First-principles data

ordered Sn₀.₅Ge₀.₂₅Si₀.₂₅O₂ (Cmm2) (biaxially strained by +3% in the (010) plane) was studied in rigid-ion Morse (force field) (remark: without LO-TO splitting), where its ω_max(Γ) equals 924 cm-1.
Within DFT-PBE, KAuBr2 (P-3m1) (remark: without LO-TO splitting) is found to have an ω_max(Γ) of 132 cm-1.
Within DFT (LDA), ReMoO₆ (P4/mmm) (remark: without LO-TO splitting) is found to have an ω_max(Γ) of 901 cm-1.
Fe₃Si (triiron silicide) (Pm3̄m) was studied in DFT-r2SCAN (remark: without LO-TO splitting), where its ω_max(Γ) equals 356 cm-1.